{"compound": "BiMgCu", "space_group": "C2/m, monoclinic", "method": "PET-OMat-S (machine-learned potential)", "average volume per atom [Å³/atom]": 24}
{"compound": "ordered Si0.5Ge0.125Sn0.375", "space_group": "Pmm2, orthorhombic", "system": "(010) plane strained biaxially by -0.8%", "method": "r2SCAN+SOC", "average volume per atom [Å³/atom]": 25}
{"compound": "Al2NP", "space_group": "R3m, rhombohedral", "system": "(0001) plane strained biaxially by -4.5%", "method": "DFT (LDA)", "average volume per atom [Å³/atom]": 14}
{"compound": "Ni8Li3Cu", "space_group": "P-3m1", "method": "r2SCAN+rVV10", "average volume per atom [Å³/atom]": 11}